{"compound": "PdNiGeSi (100)", "space_group": "Pmn2_1", "system": "film 5.2 angstroms in thickness", "method": "PBE", "density of states N(E) averaged over approximately E_F ± 0.2 eV [states/eV per atom]": 0.443}
{"compound": "LaCuSb2 (100)", "space_group": "P4/nmm", "system": "film 8.8 angstroms in thickness", "method": "PBE", "remark": "doubtful", "density of states N(E) averaged over approximately E_F ± 0.2 eV [states/eV per atom]": 0.352}
{"compound": "bcc Fe", "space_group": "Im-3m", "system": "(001) surface, 5.7 Å film", "method": "PBE", "density of states N(E) averaged over approximately E_F ± 0.2 eV [states/eV per atom]": 1.384, "spin polarization near E_F [%]": -66.09, "max. atomic spin moment m_s [μ_B]": 2.927}
{"compound": "B2 NiMn (110)", "space_group": "Pm-3m", "system": "film 4.1 angstroms in thickness", "method": "PBEsol", "density of states N(E) averaged over approximately E_F ± 0.2 eV [states/eV per atom]": 0.667, "spin polarization near E_F [%]": -11.75, "max. atomic spin moment m_s [μ_B]": 3.529}
{"compound": "NbWS4", "space_group": "Cm", "system": "two-dimensional structure, number of layers: 1", "method": "PBE+D3(BJ)", "density of states N(E) averaged over approximately E_F ± 0.2 eV [states/eV per atom]": 0.457}
{"compound": "delta-TiN (001)", "system": "film 16.8 angstroms in thickness", "method": "LDA", "density of states N(E) averaged over approximately E_F ± 0.2 eV [states/eV per atom]": 0.405}
{"compound": "Pt2Al3", "space_group": "P-3m1", "method": "r²SCAN+D3(BJ)-ATM", "density of states N(E) averaged over approximately E_F ± 0.2 eV [states/eV per atom]": 0.163}
{"compound": "TaNbAsP (010)", "space_group": "Imm2", "system": "film 5.1 angstroms in thickness", "method": "PBEsol", "remark": "doubtful: the cell's symmetry or starting geometry may have kept it from a lower structure", "density of states N(E) averaged over approximately E_F ± 0.2 eV [states/eV per atom]": 0.906}